DFT results

Crystal  Symmetry  System  Functional  Remark  Isotropic hyperfine interaction with the ²⁹Si nucleus [MHz]  ²⁹Si anisotropic hyperfine parameter b (with A∥ = a + 2b) [MHz]
diamond cubic Si  Fd-3m  (Pt_Si–C_i) defect complex, charge +1, spin 1/2, about Cs symmetry, nucleus: Si with 1 C at 1.81 Å and 3 Si at 2.34 to 2.39 Å, 1.81 Å from the atom with the most spin  DD-PBE0 on HSE06 geometries  the isotropic part lacks core polarization  23.6  0.80